DFT results

HSE predicts that NiFrCl3 (P63/mmc, hexagonal) has a calculated bandgap energy of 4.47 eV.
r²SCAN gives Cu3Si (I4/mmm, tetragonal) a calculated bandgap energy of 0.00 eV.
HSE predicts that YRu2CP (Cmcm) has a calculated bandgap energy of 0.00 eV.
HSE predicts that Y3LuO6 (C2, monoclinic) has a calculated bandgap energy of 5.59 eV.